Simulation summary

TPSS gives Bi2VSbO8 [I-4] (remark: doubtful: it includes the strain energy of another functional's geometry) a mixing enthalpy with respect to I41/a BiVO4 and I41/a BiSbO4 of 13.97 meV per atom.